Computed values

gaseous Ru(NH2)(hfac)(CO)2, name: amidodicarbonyl(hexafluoroacetylacetonato)ruthenium | ωB97X-D3(BJ) | ZPE 3.073 eV
gaseous PdCpH, name: (cyclopentadienyl)hydridopalladium | ωB97X-D3(BJ) | ZPE 2.471 eV